According to DFT (PBE), GeSi2O6 (C2) has a computed band gap of 4.56 eV.
At the DFT (r2SCAN) level, IrPtSi2 (Pmn21) (-2.25% uniaxial strain along [010]) shows a density of states within about 0.2 eV of the Fermi level of 0.121 states/eV per atom.
At the Stillinger-Weber (force field) level, Cd2ZnSeTe2 (P3m1) shows an elastic constant C44 of 20.07 GPa, a Poisson's ratio (Hill average) of 0.299, a longitudinal speed of sound in a polycrystal of 3.710 km/s, a transverse speed of sound in a polycrystal of 1.987 km/s and an elastic Debye temperature of 212.8 K.
According to DFT (r2SCAN), cubic perovskite YAlO3 has a lowest optical phonon at the zone centre (negative if imaginary) of -65.22 cm⁻¹.